{"compound": "non-crystalline Ga-Zn oxide of metal composition Ga:Zn = 1:5", "system": "O atom (neighbours Zn at 1.83 Å (which has 3 O), Zn at 1.90 Å (4 O), Zn at 1.94 Å (4 O); 2.76 Å from the defect) at an O vacancy holding one H (charge +1; as H on metal; the missing O was bonded to 1 Ga and 2 Zn; nearest metals Ga at 1.9 Å, Zn at 2.0 Å, Zn at 2.6 Å, Zn at 2.8 Å and Zn at 2.9 Å)", "method": "HSE06 on r2SCAN geometries", "remark": "such values missed their lab check; a learned potential made the glass; includes a lasting rearrangement of the glass", "quadrupole coupling C_Q of ¹⁷O [MHz]": 4.48, "field-gradient asymmetry η": 0.57}
{"compound": "isolated neutral As–Tl atom pair", "system": "head-on impact, CM-frame energies, lowest electronic state obtained", "method": "scalar-relativistic r2SCAN", "remark": "not checked against measurements", "distance of closest approach (at 300 eV) [Å]": 0.938, "distance of closest approach (at 1000 eV) [Å]": 0.695, "distance of closest approach (at 3000 eV) [Å]": 0.510}